DFT (PBE) gives Cl7Fe2K3 in I4/mmm a net spin moment of 0.67 μ_B/atom.

DFT (PBEsol) predicts that Co3Ir4Ru in P2 (shear strain of +2.25% between the [001] and [010] directions) has a net spin moment of 0.41 μ_B/atom.

DFT (PBE) predicts that Co8Nb3Ti in P-4m2 ((001) plane strained biaxially by -1.5%) (remark: doubtful) has a net spin moment of 0.24 μ_B/atom.

DFT (PBE) predicts that Mn3Co2Ni in P4/mmm (+0.8% biaxial strain in the (001) plane) has a net spin moment of 2.15 μ_B/atom.